Simulation summary

NbSnSe2Te2 (P-6m2), at 3 GPa | PBE+D3(BJ) | electronic DOS in a window of about ±0.2 eV centered on the Fermi energy 0.506 states/eV per atom
tantalum metal (Im-3m), under 2 GPa | EAM (force field) | bulk modulus B<sub>0</sub> 201 GPa; vs lab value: Ta (bcc, Im-3m) at ambient pressure: bulk modulus 196.3 GPa (polycrystal, 298 K)
Y3Pd4 (R-3), +1.5% uniaxial strain along [0001] | r2SCAN | mean ε<sub>trans</sub> -0.529 %
NaNiSe<sub>2</sub> (sodium nickel selenide) (C2/c), (001) plane strained biaxially by +2%, remaining dimensions unchanged | PBE | electronic DOS in a window of about ±0.2 eV centered on the Fermi energy 0.815 states/eV per atom | strain energy E<sub>s</sub> 3.826 meV per atom | mean in-plane stress (negative in compression) 1.250 GPa